DFT results

SnGe$_{12}$C$_{3}$ (Pm)
functional: GFN1-xTB (tight binding)
DOS near E$_{F}$ (about ±0.4 eV): 0.131 states/eV per atom